1. trigonal TaGa2Sr3O9 in P-3m1, No. 164: r2SCAN meta-GGA 2p orbital population per O atom (occupied states) 5.0, occupied O 2p band centre relative to E_F -2.09 eV
2. monoclinic VLi4Br6F in Cm, No. 8: r2SCAN+U+rVV10 magnetic moment 0.00 μB per atom
3. YIr6Si4 in P-6m2: r2SCAN meta-GGA real dielectric function ε_1(633 nm) 9.6, imaginary dielectric function ε_2(633 nm) 21
4. hexagonal AlCr4SiC2 in P-6m2, No. 187: r2SCAN meta-GGA magnetic moment 0.00 μB per atom